Crystal; Space group; Functional; Frequency of the lowest Γ-point optical mode (negative values denote imaginary frequencies) [cm-1]
ordered GaTe₀.₅Se₀.₅; P6̄m2; SevenNet-0+D3(BJ) (machine-learned potential); 17.07